{"compound": "Ag7NiAl8Te15I", "space_group": "P1", "system": "(001) surface plane, spin-restricted", "method": "r2SCAN", "surface energy γ [J m⁻²]": 0.22}